* Tl2In2ZrTe4 (P-1): SOGGA11 (remark: doubtful: it includes the strain energy of another functional's geometry) formation energy referenced to the C2/m phases of Tl4ZrTe4 and In4ZrTe4 8.879 meV/atom